Bi1 Sb1 Te3 [R3m] / r2SCAN+rVV10 / nearest-neighbour Sb–Te distance 3.01 angstrom / nearest-neighbour Bi–Te distance 3.05 angstrom
O6 Sc1 Y3 [Cmc2<sub>1</sub>], N substituting for O, 4a (0, 0.48, 0.83), allowed μ<sub>i</sub> giving the lowest defect ΔH<sub>f</sub> / r2SCAN with HSE06 band edges / ΔH<sub>f</sub> (E<sub>F</sub> = E<sub>VBM</sub> + E<sub>g</sub>/2) 1.27 eV
half-Heusler YAuSn (100) [F-43m], outermost layer half a plane of Au, subsurface YSn / r²SCAN / E<sub>vac</sub> − E<sub>F</sub> 3.7 eV
RbOH·H<sub>2</sub>O [Cmc2<sub>1</sub>], Ca substituting for Rb, at the allowed chemical potentials that minimize its formation energy / r2SCAN with HSE06 band edges / formation energy (charge +1, Fermi level at VBM) -2.19 eV / formation energy (charge 0, Fermi level at VBM) 3.80 eV / formation energy (charge -1, Fermi level at VBM) 10.17 eV
MgSnSb2 [I-42d], (001) surface, ending in half a plane of Sb over MgSn, from the bulk band edges / r2SCAN+rVV10 / valence band maximum below the vacuum level 5.0 eV
baddeleyite-type HfO<sub>2</sub>, Ta–S complex (Ta<sub>Hf</sub>–S<sub>O</sub>) / r²SCAN (remark: S_O–Ta_Hf(+5) may not be converged; the host may rearrange around S_O–Ta_Hf(+5); a level of S_O–Ta_Hf may be missing) / metastable transition level (+5/+6) above E<sub>v</sub> -0.47 eV / metastable transition level (+4/+5) above E<sub>v</sub> 0.98 eV
Nd1 P5 (110) [P2<sub>1</sub>/m], outermost layer P, subsurface P and P, from the bulk band edges / HSE06 (remark: 4f levels left out) / conduction band minimum below the vacuum level 4.9 eV
SrSeO4 [P21/c], Sm on Sr's site, in equilibrium with the phases into which the crystal would decompose / r2SCAN with HSE06 band edges / ΔH<sub>f</sub> (E<sub>F</sub> = E<sub>VBM</sub> + E<sub>g</sub>/2) 0.45 eV